{"formula": "a-InGaZnO4 at a low density of 5.53 g/cm³", "case": "O atom (bonded to 2 In, 1 Ga and 1 Zn; to 1 In, 1 Ga and 1 Zn without the defect; 2.35 Å from the defect) at interstitial H (charge -1; as H on metal; nearest metals Zn at 1.7 Å, Ga at 1.8 Å, Zn at 2.2 Å, Ga at 2.9 Å and Ga at 3.1 Å)", "xc": "HSE06 on r2SCAN geometries", "remark": "such values missed their lab check; a learned potential made the glass; usually not the lowest form at this charge", "¹⁷O quadrupolar coupling constant C_Q [MHz]": 5.45}
{"formula": "Li2PtGa", "sg": "No. 216", "xc": "r2SCAN + Boltzmann transport", "remark": "this method missed its lab check", "phonon contribution to the electrical resistivity at 295 K [μΩ-cm]": 8.53, "phonon contribution to the electrical resistivity at 373 K [μΩ-cm]": 11.0, "phonon contribution to the electrical resistivity at 673 K [μΩ-cm]": 20.3}
{"formula": "monoclinic ZrO2", "case": "Vac_O, charge -1, spin 1/2, on the O site with 4 Zr at a mean 2.21 Å, about C1 symmetry, nucleus: Zr with 6 O at 2.11 to 2.22 Å, 3.31 Å from the atom with the most spin", "xc": "PBEsol on HSE06 geometries", "remark": "hardly checked against measurements for such a metal; the orbital term is left out, and may be large; the isotropic part lacks core polarization", "⁹¹Zr anisotropic hyperfine coupling constant b (A∥ = a + 2b) [MHz]": -7.55}
{"formula": "single Ir adatom atop a coherently strained Pt monolayer on Ir(111)", "xc": "r2SCAN+rVV10", "remark": "functionals disagree on its spin; the added element's arrangement is assumed", "nearest-neighbour distance to Pt at the saddle point for the most facile hop [Å]": 2.47, "height above the topmost atom of the clean surface at the saddle point of the lowest-barrier hop [Å]": 1.96, "net atomic charge from Bader analysis at the saddle of the easiest hop [e]": 0.09, "absolute Hirshfeld spin moment of the adatom at the saddle point of the easiest hop [Bohr magnetons]": 1.60}
{"formula": "amorphous SiO2 with 4.1×10¹⁴ OH/cm²", "case": "dichlorobis(cyclopentadienyl)hafnium adsorbed on a full inhibitor layer of acetic acid (bound by AcOH + OH* → C2H3O2* + H2O; 3.4 per nm²), less one molecule per cell,, A = 1.45 nm², P = 10 Pa", "xc": "transition-state theory on rev-vdW-DF2//r2SCAN+rVV10", "remark": "not checked against measurements; one patch of a glass that a learned potential made; the slab has a lower form; with estimated vibrations", "log10 of the fractional coverage of physisorbed or chemisorbed intact molecules in equilibrium with the gas at 250 °C, not counting reactions": -6.2}
{"formula": "amorphous In-Zn oxide (In:Zn = 2:1)", "case": "In atom (neighbours O at 2.12, 2.14, 2.16 and 2.20 Å; nearest metal Zn at 2.88 Å; 2.07 Å from the defect) with the most spin in its sphere at an O vacancy (charge +1; the missing O was bonded to 1 In and 2 Zn; nearest metals Zn at 1.8 Å, In at 2.1 Å, Zn at 2.5 Å, In at 3.5 Å and In at 3.5 Å)", "xc": "LAK on r2SCAN geometries", "remark": "a learned potential made the glass; this form is never the stable one in HSE06", "s-like net spin within the atom's PAW radius [electrons]": 0.080, "on-site p spin magnetisation within the PAW radius [electrons]": 0.093, "local d spin magnetization in the PAW sphere [electrons]": 0.007}
{"formula": "gas-phase reaction GaMe2(NSi2H6) → GaMe2 + NSi2H6", "case": "NSi2H6: disilylamido", "xc": "a collision-limit estimate on r2SCAN-D4//PBE0-D3(BJ)", "remark": "not checked against measurements", "upper-bound log10 k(p→∞) at 200 °C, with k in s⁻¹": -23.8, "upper-bound log10 k(p→∞) at 300 °C, with k in s⁻¹": -16.3, "upper-bound log10 k(p→∞) at 400 °C, with k in s⁻¹": -11.0}
{"formula": "splitting of chemisorbed HCl into chlorine and hydrogen adatoms on Mo(110) pre-covered by chlorine at 5.3 atoms/nm²", "case": "simulation cell of 1.12 nm² in the surface plane", "xc": "RPBE//rev-vdW-DF2", "remark": "the layer rearranges into a higher form than its reference, and a lower one may exist; the saddle is mainly another motion than the bond's breaking", "reverse reaction barrier with respect to separately adsorbed products [eV]": 1.88}
{"formula": "C2H5(a) → CH3CH(a) + H(a) on the Ru(10-11) facet", "xc": "harmonic transition-state theory on r2SCAN+rVV10//rev-vdW-DF2", "remark": "the same calculation in rev-vdW-DF2 missed its lab check on barriers", "log10(kf/s⁻¹) at 200 °C": 11.3, "log10(kf/s⁻¹) at 300 °C": 11.6, "log10(kf/s⁻¹) at 400 °C": 11.9, "lg(k_rev/s⁻¹) at 300 °C, site-normalised, unit coverages": 5.5}
{"formula": "gaseous IrCp(CO)(PH3)⁺", "case": "doublet, cation of: carbonyl(cyclopentadienyl)(phosphine)iridium", "xc": "ωB97X-D3(BJ)", "charge on the Ir atom from Hirshfeld population analysis (HPA) [e]": 0.14, "net Hirshfeld charge on the C₅H₅ ligand [e]": 0.38, "q_Hirshfeld(CO) [e]": 0.10, "Hirshfeld (stockholder) charge on the phosphane ligand [e]": 0.38, "Hirshfeld spin on Ir": 0.57, "Hirshfeld spin population on the Cp ligand": 0.26}
{"formula": "initially bare RuAl(110), after adsorbing 16.0 Br per nm²", "case": "removal of one surface atom as RuBr4(g), 1.00 nm² cell", "xc": "r2SCAN+rVV10", "remark": "not checked against measurements; a rebuilt layer, which a real surface needn't reach; an upper bound; r2SCAN+rVV10's magnetism here may be an artefact", "lowest removal energy found among the sites, with any ligands supplied by the surface [eV]": 3.30}
{"formula": "amorphous In-Ga-Zn oxide (In:Ga:Zn = 2:1:1)", "case": "O atom (bonded to 2 In and 1 Zn at 1.90 to 2.15 Å), defect-free, quenched sample 2", "xc": "LAK on r2SCAN geometries", "remark": "such values missed their lab check; a learned potential made the glass", "¹⁷O quadrupolar coupling constant C_Q [MHz]": 2.29}
{"formula": "HCO adsorbed on Rh(211)", "xc": "rev-vdW-DF2", "sum of net atomic Bader charges over the adsorbate [e]": -0.57, "change in work function due to adsorption of one adsorbate per 1.07 nm² [eV]": -0.02, "highest harmonic wavenumber of the adsorbate [cm-1]": 2341}
{"formula": "Ruddlesden-Popper Sr4Ti3O10", "case": "(001) film clamped to the lattice of SrRuO3, space group I4/mmm", "xc": "r2SCAN+rVV10", "remark": "not checked against measurements", "mean distance between strontium and its coordinating neighbours [Å]": 2.709, "shortest Sr bond length [Å]": 2.471, "effective coordination number of Sr": 10.3, "largest strontium shift from the ideal position [Å]": 0.02, "mean distance between titanium and its coordinating neighbours [Å]": 1.955, "shortest Ti bond length [Å]": 1.940}
{"formula": "gas-phase dissociation Ga(vinyl)3 → Ga(vinyl)2 + C2H3", "xc": "r2SCAN-D4//ωB97X-D3(BJ)", "remark": "not checked against measurements", "dissociation energy at 0 K [eV]": 3.38}
{"formula": "reaction Al(iPr-amd)(C2H5)* → Al(iPr-amd)* + C2H5* on Al/Co-terminated CoAl(110)", "case": "iPr-amd: N,N'-diisopropylacetamidinate", "xc": "RPBE//rev-vdW-DF2", "remark": "the top lies below the separated reactants or products", "activation barrier relative to the adsorbed reactant [eV]": -0.10}
{"formula": "Ti5Si3", "sg": "No. 193", "case": "Cl_i", "xc": "RPBE", "remark": "not checked against measurements", "E_f − E_f,min for Cl sites, Ti-rich limit bounded by zero native defect formation energy [eV]": 0.00, "E_f − E_f,min for Cl sites, Si-rich limit bounded by zero native defect formation energy [eV]": 0.00, "E_f − E_f,min for Cl sites at mid-range chemical potentials [eV]": 0.00}
{"formula": "free-standing (110) slab of tetragonal (P42/nmc) HfO2 with 6 cation layers", "case": "top and bottom surfaces each with 2 HCl added per 26 Å², Miller indices of the 3.6 × 3.6 × 5.2 Å cell", "xc": "r2SCAN+rVV10", "remark": "not checked against measurements; it may have no barrier to the lower form; sensitive to the arrangement of H; only metastable", "absolute difference in E_vac between the top and bottom surfaces [eV]": 0.01}
{"formula": "Si dangling bond with one Ge, one O and one Si neighbour near the interface of HfO2/SiO2 on (001)-oriented Si0.75Ge0.25 strained to Si", "case": "0.6 Å into the Si0.75Ge0.25 from interface 1, the upper (001) face of Si0.75Ge0.25 against SiO2, total charge 0, reaction: among the atoms of Si-Cl + H2O, a step that breaks Si-Cl and O-H and forms Si-O, Hf-Cl and O-H", "xc": "r2SCAN+rVV10", "remark": "one path at one site in one model; a more direct path may be much lower; not checked against measurements", "energy of the activated complex (ref. charge-neutral passivated site alone and free H2O) [eV]": 1.84}
{"formula": "Si-doped monoclinic HfO2 (P21/c) with 12.5% of cation sites substituted", "case": "0 GPa, Hf28Si4O64 quasirandom supercell, single configuration", "xc": "r2SCAN+rVV10", "remark": "not checked against measurements; the monoclinic phase is strongly distorted", "mean electronic dielectric constant": 4.42}
{"formula": "H-covered Si(111)", "case": "reaction H* + H* → H2(g) (recombinative desorption) at two neighbouring top atoms (Si-H and Si-H), 1.15 nm² cell", "xc": "rev-vdW-DF2//r2SCAN+rVV10", "remark": "r2SCAN+rVV10 missed its lab check on barriers", "activation energy barrier (Ea) [eV]": 2.20, "ΔE‡_rev (adsorbed products) [eV]": -0.02, "maximum uphill energy along the full pathway through desorption, from any state to any later one [eV]": 2.28}
{"formula": "amorphous Ta2O5 with 4.7×10¹⁴ OH/cm²", "case": "tricarbonyl(trimethylenemethane)ruthenium adsorbed on a full inhibitor layer of ethanol (bound by EtOH + OH* → C2H5O* + H2O; 4.7 per nm²), A = 1.27 nm², P = 10 Pa", "xc": "transition-state theory on rev-vdW-DF2//r2SCAN+rVV10", "remark": "not checked against measurements; one patch of a glass that a learned potential made; the slab has a lower form; with estimated vibrations", "log10 of the fractional coverage of physisorbed or chemisorbed intact molecules in equilibrium with the gas at 250 °C, not counting reactions": -10.5}
{"formula": "the hcp Ru(0001) / CsCl-type NiAl(110) junction", "case": "listed from the bottom up, matched at 11:6 surface cells, strained by up to 1.7%, close-packed rows parallel", "xc": "PBEsol", "remark": "the same calculation in r2SCAN missed its lab check; an idealized interface", "work of adhesion between the lower Ru and the upper NiAl [J/m^2]": 4.31}
{"formula": "reaction Al(Me-amd)I2* → Al(Me-amd)I* + I* on Al-terminated θ-CuAl2(001)", "case": "Me-amd: N,N'-dimethylacetamidinate", "xc": "harmonic transition-state theory on rev-vdW-DF2", "remark": "this method missed its lab check on barriers", "log10(kf/s⁻¹) at 200 °C": 11.2, "log10(kf/s⁻¹) at 300 °C": 11.5, "log10(kf/s⁻¹) at 400 °C": 11.6, "lg(k_rev/s⁻¹) at 300 °C, site-normalised, unit coverages": 10.7, "log10 of the reaction probability per incident gas molecule at 300 °C": 0.0}